Simulation summary

| compound | case | theory | remark | result |
|---|---|---|---|---|
| interstitial N at the metastable form of the coincidence interface of C54 TiSi2(001) with N-terminated TiN(111) | interfacial area of 1.38 nm² per solute, 7:19 surface-cell matching, rotated 4.2°, strains of -3.1% and -3.6% applied to TiN, a the shortest and c the longest lattice axis | DFT (PBEsol) | the same calculation in r2SCAN missed its lab check; an idealized interface, with no sites tried inside the TiN; the clean interface may be only metastable; the fracture surfaces are metastable; the conductor would break within itself first | change in Griffith work of interfacial separation per solute atom (Rice-Wang, negative if embrittling), solute on the TiSi2 fracture surface -2.76 eV |
| Al at the Σ3 (111)[1-10] symmetric tilt grain boundary in bcc Mo | one solute atom per 0.69 nm² | r2SCAN meta-GGA | only its sign was checked against measurements | change in Griffith work of interfacial separation per solute atom (Rice-Wang, negative if embrittling), solute at the energetically preferred site on either fracture surface -0.47 eV; change in work of separation per unit area (solute at its most stable site on either fracture surface) -0.11 J m⁻² |